Computed values

We ran r2SCAN meta-GGA on the 193Ir Mössbauer spectrum of Cr3FeIr12 [P4/mmm] and found that its mean IS (vs. metallic Ir) is 0.58 mm/s.
We ran r2SCAN meta-GGA on Ir-193 Mossbauer data on tetragonal FeCo₂Ir₉ [P4/mmm, #123] and found that its mean IS (vs. metallic Ir) is 0.40 mm/s.